Rb2CdO2 in Pbcn was studied in r2SCAN, where its second-order elastic constant C11 equals 56.3 GPa, its second-order elastic constant C12 equals 33.9 GPa, its second-order elastic constant C13 equals 32.3 GPa, its second-order elastic constant C22 equals 55.0 GPa, its second-order elastic constant C23 equals 32.0 GPa and its second-order elastic constant C33 equals 87.6 GPa. Within r²SCAN+rVV10, CsFSTl₂ in P2₁/m is found to have a heat of formation of -1.36 eV/atom. KCeTeBr2 in Cmcm was studied in r²SCAN+rVV10 shifted to the HSE06 gap, where its na(589 nm) equals 2.20, its index of refraction along b at a wavelength of 589 nm equals 1.95 and its real part of the refractive index for E ∥ c at 589 nm equals 2.19. Within r2SCAN, Al₂GaY₅ in I4/mcm is found to have a second-order elastic constant C11 of 111 GPa, a second-order elastic constant C12 of 29.5 GPa, a second-order elastic constant C13 of 43.4 GPa, a second-order elastic constant C33 of 65.2 GPa, a second-order elastic constant C44 of 44.0 GPa and a second-order elastic constant C66 of 40.7 GPa.